[r2SCAN+rVV10] a 5-atom Cu cluster on α-cristobalite SiO2(101) with 4.9 Cl per nm², lowest flat-lying form (remark: the flat form isn't level): minimum intra-cluster Cu-Cu bond length = 2.30 Å, shortest distance to a surface Cl atom = 2.39 Å, sum of the Bader charges of the cluster atoms = 0.04 e, net spin magnetisation of the cluster by Hirshfeld partitioning = 0.8 Bohr magnetons, cluster–support adhesion energy, E_adh (gas-phase cluster fixed in the adsorbed geometry as reference, positive for binding) = 1.05 eV